Computed values

formula  space group  system  method  ionization potential [eV]
(001)-oriented ordered InAs0.5P0.5 surface  P-4m2  outermost layer half a plane of In, subsurface As, from the bulk band edges  r2SCAN+rVV10  4.8
(101)-oriented Li2CuW2O8 surface  P-1  outermost layer Li, subsurface O and O, from the bulk band edges  r2SCAN meta-GGA  6.2
(11-20)-oriented Li8SiO6 surface  P63cm  outermost layer O, subsurface 3 Li (out of Li3O) and Li2O2, from the bulk band edges  r2SCAN meta-GGA  5.3
(110)-oriented double perovskite Ba2YTaO6 surface  Fm-3m  outermost layer 2 O, subsurface Ba2YTaO2, from the bulk band edges  r2SCAN meta-GGA  5.9
RbMnO2  P-1  (110) surface, ending in Rb over Rb and Rb, from the bulk band edges  r2SCAN+U  2.4
(110)-oriented Ta2MoO6 surface  C2/m  outermost layer O, subsurface O and Ta, from the bulk band edges  HSE06 hybrid DFT  4.5
(10-1)-oriented Y2SiO5 surface  P21/c  outermost layer O, subsurface 2 O, from the bulk band edges  r2SCAN meta-GGA  6.8
(100)-oriented CuInSnSe4 surface  I-4  outermost layer Se, subsurface half a plane of Se and CuInSn, from the bulk band edges  r2SCAN+rVV10  5.8